Ta4W5 (I4/mmm) by MACE-MPA-0 (machine-learned potential) => V/N 16.9 Å3/atom
triclinic tungsten thiotetrachloride (P-1) by MS0 => E_onset (α = 10 μm⁻¹) 2.337 eV, reflectance at 589 nm 24.09 %, 589 nm refractive index 2.918, 589 nm extinction coefficient 0.161, 193 nm refractive index 1.917, 193 nm extinction coefficient 0.940